Relaxed structures from a DFT study of interstitial Be at the Sb core of the 90° Shockley partial in GaSb (F-43m)

They can include metastable forms and reference structures, such as a clean host or a free molecule. Learned potentials proposed many of the starting structures, and made any amorphous part.

The defect in the dipole's cell (BeGa288Sb288, charge +1, net moment 1 μB), relaxed in r2SCAN:
577
Lattice="21.2393 -21.3152 0.0118 23.7565 21.3152 -0.032 0 0 17.3492" pbc="T T T"
Sb 22.134 -18.208 0.015
Ga 24.608 -17.309 0.012
Sb 24.497 -14.652 0.008
Sb 16.988 -14.637 0.011
Ga 19.498 -13.747 0.013
Ga 26.962 -13.718 0.002
Sb 11.884 -11.104 0.017
Sb 19.451 -11.086 0.009
Sb 26.924 -11.076 0
Ga 21.961 -10.205 0.006
Sb 29.426 -7.562 -0.002
Sb 21.985 -7.546 0.007
Ga 24.491 -6.657 0.004
Ga 31.915 -6.699 0.02
Ga 9.305 -6.626 0.014
Ga 16.983 -6.648 0
Sb 39.224 -4.113 -0.012
Sb 9.215 -3.962 0.017
Sb 17.099 -3.988 -0.005
Sb 24.602 -3.996 0.004
Sb 31.962 -4.046 0.023
Ga 4.155 -3.105 0.017
Ga 19.648 -3.109 0.002
Ga 27.11 -3.099 -0.001
Sb 19.995 -0.462 0.003
Ga 1.241 0.449 0.037
Ga 22.504 0.456 -0.012
Sb 22.824 3.103 0.002
Sb 38.395 3.058 0.024
Sb 15.508 3.234 -0.001
Ga 33.045 3.882 0.012
Ga 25.339 4.016 0.009
Ga 40.887 4.021 -0.001
Ga 17.983 4.057 0.002
Sb 33.103 6.581 0.002
Sb 18.059 6.69 0.004
Sb 25.484 6.67 -0.001
Ga 35.633 7.516 -0.009
Ga 20.542 7.566 -0.003
Ga 28.002 7.558 0.006
Sb 20.571 10.211 0.002
Sb 28.055 10.217 -0.002
Ga 15.602 11.06 0.016
Ga 23.056 11.11 -0.008
Ga 30.578 11.089 0.007
Sb 23.024 13.764 -0.009
Sb 30.558 13.759 -0.008
Ga 18.06 14.565 -0.013
Ga 25.516 14.657 -0.012
Sb 25.415 17.313 -0.018
Ga 20.417 18.18 -0.013
Sb 3.781 -0.45 0.099
Ga 8.603 0.427 0.077
Sb 15.579 13.702 0.055
Ga 34.468 -3.285 0.214
Ga 14.942 0.674 0.341
Sb 35.007 -0.736 0.811
Ga 12.654 0.662 1.339
Sb 13.226 -3.864 2.002
Sb 37.661 -0.677 1.953
Sb 11.873 3.153 2.021
Sb 30.627 -11.099 2.145
Ga 13.175 -6.552 2.093
Ga 15.854 -3.047 2.142
Sb 31.095 -0.492 2.129
Ga 26.251 0.465 2.105
Ga 42.532 0.471 2.149
Ga 7.038 4.054 2.119
Ga 14.28 4.149 2.131
Ga 9.419 7.589 2.096
Ga 24.13 18.193 2.149
Sb 18.413 -18.193 2.188
Ga 20.901 -17.291 2.187
Sb 20.764 -14.64 2.177
Sb 28.194 -14.623 2.152
Ga 15.668 -13.794 2.177
Ga 23.256 -13.754 2.173
Sb 15.656 -11.108 2.17
Sb 23.207 -11.099 2.171
Ga 33.124 -10.287 2.16
Ga 10.624 -10.167 2.189
Ga 18.182 -10.208 2.18
Ga 25.695 -10.202 2.172
Sb 33.113 -7.66 2.167
Sb 25.715 -7.551 2.171
Sb 10.636 -7.47 2.177
Sb 18.212 -7.536 2.186
Ga 20.74 -6.659 2.178
Ga 28.208 -6.672 2.164
Sb 5.462 -3.974 2.194
Sb 20.859 -3.996 2.184
Sb 28.298 -4.015 2.166
Ga 38.022 -3.294 2.18
Ga 30.79 -3.151 2.193
Ga 23.384 -3.095 2.17
Ga 7.968 -3.025 2.229
Sb 16.404 -0.432 2.244
Sb 23.708 -0.444 2.156
Ga 18.892 0.447 2.204
Ga 5.093 0.455 2.25
Sb 4.606 3.098 2.168
Sb 19.131 3.103 2.174
Sb 26.619 3.109 2.151
Ga 36.943 3.86 2.161
Ga 21.622 4.004 2.174
Ga 29.189 3.98 2.158
Sb 29.288 6.649 2.158
Sb 36.892 6.566 2.153
Sb 21.752 6.658 2.167
Sb 14.346 6.759 2.167
Ga 31.839 7.491 2.19
Ga 16.838 7.568 2.17
Ga 24.248 7.566 2.167
Sb 16.848 10.202 2.182
Sb 24.298 10.224 2.165
Sb 31.871 10.188 2.169
Ga 19.327 11.085 2.17
Ga 26.802 11.12 2.164
Sb 19.293 13.73 2.172
Sb 26.787 13.78 2.16
Ga 21.766 14.635 2.161
Ga 29.298 14.676 2.164
Sb 21.662 17.287 2.154
Sb 23.789 20.851 2.163
Ga 35.593 -6.836 2.283
Sb 34.285 3.012 2.261
Sb 35.577 -4.21 2.39
Sb 7.682 -0.361 2.414
Ga 33.533 0.46 2.641
Sb 12.663 -0.383 3.869
Ga 12.078 -2.978 4.225
Ga 29.859 0.449 4.247
Ga 38.679 0.449 4.218
Ga 10.673 4.106 4.221
Sb 10.655 6.734 4.25
Sb 22.151 -18.204 4.349
Sb 16.98 -14.651 4.34
Sb 24.491 -14.655 4.342
Ga 19.494 -13.76 4.342
Ga 26.967 -13.766 4.336
Sb 19.453 -11.1 4.341
Sb 26.911 -11.121 4.335
Ga 29.391 -10.252 4.32
Ga 14.398 -10.159 4.327
Ga 21.961 -10.216 4.339
Sb 21.989 -7.557 4.339
Sb 29.381 -7.619 4.33
Sb 14.412 -7.467 4.301
Ga 31.88 -6.848 4.335
Ga 24.49 -6.658 4.336
Sb 31.88 -4.229 4.333
Sb 24.603 -4.002 4.332
Ga 19.615 -3.086 4.349
Ga 27.105 -3.107 4.33
Sb 27.372 -0.452 4.306
Sb 41.247 -0.467 4.254
Ga 1.264 0.458 4.33
Sb 15.422 3.1 4.275
Sb 22.853 3.106 4.332
Sb 30.424 3.065 4.349
Sb 38.326 3.091 4.315
Sb 8.208 3.225 4.323
Ga 17.902 3.989 4.331
Ga 25.377 4.011 4.32
Ga 40.854 4.006 4.306
Sb 18.024 6.643 4.338
Sb 25.506 6.674 4.325
Ga 20.512 7.534 4.332
Ga 35.632 7.509 4.329
Ga 13.125 7.601 4.335
Ga 28.028 7.568 4.322
Sb 13.117 10.224 4.341
Sb 20.555 10.185 4.333
Sb 28.084 10.238 4.325
Ga 23.039 11.095 4.332
Ga 30.611 11.134 4.33
Sb 23.012 13.749 4.33
Sb 30.624 13.824 4.325
Ga 25.502 14.643 4.325
Sb 25.393 17.297 4.319
Ga 20.422 18.196 4.319
Ga 24.623 -17.303 4.35
Sb 11.885 -11.108 4.351
Ga 16.958 -6.609 4.352
Ga 9.389 -6.504 4.355
Sb 39.232 -4.083 4.373
Sb 17.042 -3.937 4.363
Sb 9.414 -3.794 4.358
Ga 4.123 -3.121 4.35
Sb 3.769 -0.461 4.352
Sb 19.977 -0.439 4.425
Ga 15.145 0.428 4.391
Ga 22.523 0.456 4.363
Ga 33.046 3.903 4.449
Sb 33.093 6.594 4.399
Ga 15.619 11.025 4.369
Sb 15.609 13.65 4.414
Ga 18.06 14.586 4.353
Ga 34.291 -3.289 4.538
Ga 8.792 0.658 4.69
Sb 33.792 -0.695 5.079
Ga 11.072 0.648 5.695
Sb 31.139 -0.666 6.27
Sb 37.677 -0.507 6.441
Ga 42.513 0.455 6.424
Sb 11.816 3.139 6.371
Ga 9.431 7.575 6.439
Sb 18.39 -18.205 6.501
Ga 20.884 -17.305 6.511
Sb 20.753 -14.65 6.514
Sb 28.193 -14.613 6.52
Ga 23.248 -13.766 6.513
Ga 15.718 -13.739 6.507
Sb 15.681 -11.071 6.492
Sb 23.196 -11.11 6.512
Sb 30.633 -11.103 6.486
Ga 33.117 -10.25 6.522
Ga 10.625 -10.17 6.519
Ga 18.203 -10.196 6.507
Ga 25.684 -10.22 6.501
Sb 25.697 -7.57 6.506
Sb 33.109 -7.622 6.531
Sb 10.635 -7.475 6.521
Sb 18.231 -7.535 6.502
Ga 20.755 -6.658 6.506
Ga 28.189 -6.711 6.501
Ga 13.17 -6.556 6.491
Sb 28.247 -4.067 6.504
Sb 5.435 -4.008 6.509
Sb 20.873 -4 6.502
Sb 13.215 -3.865 6.48
Ga 30.735 -3.268 6.479
Ga 37.971 -3.174 6.513
Ga 7.929 -3.054 6.507
Ga 23.398 -3.101 6.503
Sb 23.741 -0.453 6.516
Ga 26.245 0.48 6.493
Sb 4.607 3.112 6.51
Sb 19.102 3.093 6.501
Sb 26.598 3.123 6.499
Ga 14.297 4.006 6.462
Ga 21.607 3.991 6.487
Ga 29.148 4.014 6.478
Ga 37.052 3.996 6.52
Ga 7.051 4.067 6.52
Sb 21.744 6.65 6.498
Sb 14.325 6.656 6.484
Sb 29.271 6.674 6.502
Sb 36.961 6.66 6.494
Ga 16.81 7.524 6.512
Ga 31.81 7.541 6.533
Ga 24.245 7.552 6.49
Sb 16.841 10.165 6.536
Sb 24.294 10.21 6.495
Sb 31.861 10.221 6.513
Ga 19.323 11.055 6.505
Ga 26.798 11.102 6.491
Sb 19.304 13.7 6.505
Sb 26.776 13.761 6.49
Ga 21.767 14.641 6.497
Ga 29.283 14.648 6.488
Sb 21.669 17.299 6.49
Ga 24.139 18.206 6.488
Sb 23.817 20.867 6.466
Ga 35.595 -6.803 6.58
Sb 35.571 -4.17 6.645
Ga 15.806 -3.007 6.554
Sb 7.341 -0.439 6.614
Ga 4.864 0.45 6.558
Ga 18.659 0.452 6.58
Sb 34.525 3.066 6.642
Sb 16.06 -0.347 6.738
Ga 35.25 0.498 6.93
Sb 11.073 -0.416 8.202
Ga 30.107 0.444 8.543
Sb 14.445 -7.518 8.638
Ga 11.713 -3.008 8.552
Sb 27.527 -0.46 8.601
Sb 41.404 -0.469 8.629
Ga 38.924 0.431 8.555
Sb 30.422 3.087 8.637
Sb 38.407 3.063 8.642
Ga 25.325 4.019 8.645
Ga 10.687 4.088 8.559
Sb 10.648 6.716 8.608
Ga 13.13 7.559 8.649
Sb 22.137 -18.207 8.684
Ga 24.61 -17.308 8.684
Sb 24.498 -14.652 8.681
Sb 16.993 -14.633 8.679
Ga 19.502 -13.744 8.685
Ga 26.963 -13.717 8.676
Sb 11.884 -11.097 8.692
Sb 19.453 -11.084 8.683
Sb 26.924 -11.075 8.674
Ga 14.411 -10.194 8.665
Ga 21.962 -10.204 8.68
Ga 29.415 -10.207 8.654
Sb 29.427 -7.561 8.67
Sb 21.985 -7.545 8.682
Ga 24.492 -6.657 8.678
Ga 31.917 -6.698 8.692
Ga 9.306 -6.626 8.691
Ga 16.984 -6.647 8.674
Sb 39.22 -4.1 8.656
Sb 9.215 -3.961 8.694
Sb 17.099 -3.987 8.668
Sb 24.601 -3.996 8.678
Sb 31.963 -4.044 8.69
Ga 4.156 -3.105 8.692
Ga 19.647 -3.109 8.674
Ga 27.109 -3.102 8.668
Sb 19.994 -0.462 8.673
Ga 1.243 0.449 8.711
Ga 22.503 0.455 8.654
Sb 8.272 3.106 8.659
Sb 22.815 3.103 8.66
Sb 15.508 3.234 8.673
Ga 33.011 3.917 8.719
Ga 40.896 4.026 8.65
Ga 17.983 4.056 8.675
Sb 33.1 6.608 8.701
Sb 18.059 6.688 8.68
Sb 25.481 6.672 8.666
Ga 35.639 7.526 8.659
Ga 20.542 7.565 8.67
Ga 27.999 7.562 8.662
Sb 13.123 10.189 8.66
Sb 20.572 10.21 8.677
Sb 28.054 10.22 8.667
Ga 15.606 11.05 8.701
Ga 23.057 11.11 8.666
Ga 30.575 11.094 8.682
Sb 15.585 13.689 8.743
Sb 23.026 13.764 8.665
Sb 30.557 13.763 8.669
Ga 18.058 14.574 8.662
Ga 25.517 14.657 8.662
Sb 25.417 17.313 8.657
Ga 20.417 18.181 8.658
Sb 3.782 -0.45 8.774
Ga 8.603 0.427 8.753
Ga 34.465 -3.265 8.856
Ga 14.941 0.674 9.016
Sb 35.024 -0.684 9.351
Ga 12.654 0.661 10.015
Sb 37.646 -0.643 10.607
Sb 13.226 -3.866 10.678
Sb 11.874 3.153 10.698
Sb 18.419 -18.191 10.846
Sb 20.766 -14.639 10.85
Sb 28.195 -14.62 10.827
Ga 23.259 -13.753 10.847
Sb 15.662 -11.099 10.844
Sb 23.208 -11.098 10.845
Sb 30.629 -11.093 10.82
Ga 33.126 -10.278 10.837
Ga 25.697 -10.202 10.846
Sb 25.715 -7.55 10.845
Sb 33.113 -7.647 10.844
Ga 28.208 -6.673 10.837
Ga 13.174 -6.554 10.769
Sb 28.29 -4.016 10.84
Ga 38.023 -3.262 10.843
Ga 23.38 -3.098 10.843
Ga 15.853 -3.049 10.817
Sb 31.051 -0.497 10.819
Sb 23.7 -0.448 10.824
Ga 26.243 0.453 10.766
Ga 42.529 0.473 10.816
Sb 4.604 3.1 10.843
Sb 19.132 3.101 10.846
Sb 26.551 3.103 10.803
Ga 37.066 3.9 10.805
Ga 21.623 4.002 10.84
Ga 29.084 3.996 10.776
Ga 7.037 4.056 10.795
Ga 14.282 4.148 10.807
Sb 36.915 6.589 10.817
Sb 21.751 6.656 10.84
Sb 29.265 6.657 10.824
Sb 14.348 6.758 10.843
Ga 9.42 7.593 10.771
Ga 16.84 7.564 10.849
Ga 24.246 7.565 10.837
Sb 24.298 10.223 10.838
Ga 19.329 11.085 10.845
Ga 26.801 11.12 10.836
Sb 19.295 13.731 10.844
Sb 26.787 13.78 10.834
Ga 21.768 14.635 10.835
Ga 29.297 14.68 10.84
Sb 21.662 17.287 10.825
Ga 24.131 18.194 10.823
Sb 23.787 20.852 10.835
Ga 20.905 -17.29 10.853
Ga 15.691 -13.781 10.852
Ga 10.623 -10.171 10.867
Ga 18.187 -10.203 10.854
Sb 10.635 -7.473 10.855
Sb 18.213 -7.533 10.861
Ga 20.741 -6.658 10.852
Sb 5.461 -3.971 10.87
Sb 20.856 -3.996 10.858
Ga 30.785 -3.164 10.86
Ga 7.968 -3.024 10.905
Sb 16.404 -0.434 10.918
Ga 18.892 0.445 10.876
Ga 5.093 0.456 10.925
Ga 31.817 7.503 10.869
Sb 16.851 10.198 10.865
Sb 31.864 10.197 10.851
Ga 35.59 -6.815 10.954
Sb 35.577 -4.174 11.039
Sb 34.41 3.024 10.955
Sb 7.681 -0.361 11.09
Ga 33.502 0.438 11.17
Sb 12.664 -0.384 12.544
Ga 12.078 -2.979 12.9
Sb 41.247 -0.466 12.924
Ga 29.817 0.446 12.942
Ga 38.677 0.455 12.887
Ga 10.673 4.107 12.896
Sb 10.656 6.737 12.925
Sb 22.145 -18.201 13.024
Ga 24.619 -17.301 13.025
Sb 24.493 -14.651 13.017
Sb 16.991 -14.649 13.015
Ga 19.502 -13.757 13.017
Ga 26.97 -13.76 13.011
Sb 11.876 -11.131 13.027
Sb 19.455 -11.098 13.016
Sb 26.917 -11.112 13.01
Ga 14.393 -10.171 13.003
Ga 21.963 -10.215 13.014
Ga 29.398 -10.237 12.995
Sb 21.988 -7.557 13.014
Sb 29.392 -7.6 13.006
Sb 14.407 -7.475 12.977
Ga 31.894 -6.818 13.014
Ga 24.489 -6.661 13.011
Ga 16.955 -6.613 13.028
Ga 9.389 -6.505 13.031
Sb 31.888 -4.185 13.016
Sb 39.231 -4.076 13.035
Sb 24.595 -4.006 13.008
Sb 17.039 -3.94 13.038
Sb 9.415 -3.795 13.034
Ga 4.121 -3.119 13.026
Ga 19.612 -3.089 13.024
Ga 27.096 -3.116 13.007
Sb 3.766 -0.459 13.026
Sb 27.341 -0.463 12.979
Ga 1.261 0.461 13.004
Ga 22.518 0.452 13.035
Sb 15.428 3.099 12.95
Sb 22.838 3.103 13.007
Sb 30.216 3.083 12.995
Sb 38.376 3.097 12.982
Sb 8.208 3.227 12.998
Ga 32.781 3.913 13.032
Ga 17.91 3.985 13.008
Ga 25.355 4.012 12.997
Ga 40.892 4.009 12.977
Sb 18.028 6.639 13.015
Sb 25.496 6.674 13
Ga 20.515 7.532 13.007
Ga 35.644 7.477 13.007
Ga 13.126 7.603 13.01
Ga 28.015 7.57 12.997
Sb 13.118 10.227 13.015
Sb 20.557 10.183 13.007
Sb 28.08 10.239 12.999
Ga 15.617 11.038 13.043
Ga 23.041 11.093 13.008
Ga 30.605 11.141 13.01
Sb 23.013 13.748 13.005
Sb 30.621 13.828 13.001
Ga 18.06 14.592 13.021
Ga 25.502 14.642 13
Sb 25.392 17.297 12.993
Ga 20.424 18.198 12.99
Sb 19.973 -0.442 13.098
Ga 15.147 0.426 13.066
Sb 33.077 6.573 13.07
Sb 15.605 13.668 13.086
Ga 34.302 -3.239 13.179
Be 34.074 1.919 13.164
Ga 8.792 0.66 13.364
Sb 33.785 -0.571 13.838
Ga 11.073 0.649 14.369
Sb 31.1 -0.629 14.982
Sb 11.817 3.139 15.044
Sb 37.721 -0.527 15.122
Ga 42.509 0.456 15.101
Ga 14.3 4.005 15.136
Ga 9.431 7.579 15.113
Sb 23.814 20.868 15.14
Sb 18.386 -18.204 15.191
Ga 20.881 -17.306 15.193
Sb 20.753 -14.65 15.192
Sb 28.194 -14.611 15.195
Ga 23.249 -13.765 15.189
Ga 15.727 -13.738 15.182
Sb 15.682 -11.072 15.168
Sb 23.197 -11.109 15.187
Sb 30.634 -11.098 15.16
Ga 10.622 -10.179 15.195
Ga 18.205 -10.196 15.182
Ga 25.686 -10.217 15.177
Ga 33.119 -10.244 15.195
Sb 25.699 -7.567 15.181
Sb 33.11 -7.613 15.207
Sb 10.634 -7.482 15.195
Sb 18.23 -7.535 15.177
Ga 35.586 -6.765 15.243
Ga 20.754 -6.659 15.181
Ga 28.192 -6.704 15.178
Ga 13.169 -6.56 15.166
Sb 28.252 -4.059 15.182
Sb 5.434 -4.007 15.184
Sb 20.87 -4.002 15.177
Sb 13.214 -3.868 15.155
Ga 30.738 -3.242 15.169
Ga 37.991 -3.185 15.192
Ga 7.927 -3.053 15.181
Ga 23.394 -3.104 15.179
Ga 15.806 -3.009 15.23
Sb 23.727 -0.455 15.193
Ga 4.863 0.451 15.232
Ga 26.228 0.473 15.174
Sb 4.604 3.114 15.185
Sb 19.108 3.091 15.182
Sb 26.555 3.119 15.186
Ga 21.614 3.989 15.174
Ga 29.078 4.028 15.197
Ga 37.156 4 15.196
Ga 7.048 4.069 15.194
Sb 21.745 6.648 15.176
Sb 14.326 6.655 15.157
Sb 29.254 6.68 15.179
Sb 36.973 6.656 15.179
Ga 16.81 7.526 15.184
Ga 24.245 7.549 15.172
Ga 31.798 7.53 15.216
Sb 16.84 10.169 15.206
Sb 24.294 10.208 15.173
Sb 31.858 10.212 15.182
Ga 19.324 11.056 15.176
Ga 26.798 11.099 15.17
Sb 19.303 13.702 15.174
Sb 26.775 13.759 15.166
Ga 21.766 14.641 15.171
Ga 29.281 14.649 15.164
Sb 21.666 17.299 15.165
Ga 24.137 18.206 15.162
Sb 35.564 -4.117 15.312
Sb 7.34 -0.438 15.287
Ga 18.661 0.45 15.258
Sb 34.685 2.971 15.321
Sb 16.061 -0.349 15.414
Ga 35.344 0.435 15.787
Sb 11.073 -0.416 16.875
Ga 11.712 -3.008 17.226
Ga 10.687 4.088 17.23
Ga 14.409 -10.198 17.341
Ga 29.414 -10.208 17.33
Sb 14.445 -7.521 17.313
Sb 27.512 -0.455 17.283
Sb 41.409 -0.47 17.311
Ga 38.928 0.427 17.254
Ga 30.078 0.462 17.251
Sb 8.272 3.106 17.331
Sb 30.433 3.095 17.296
Sb 10.648 6.715 17.28
Ga 13.13 7.559 17.321
Sb 13.123 10.188 17.331
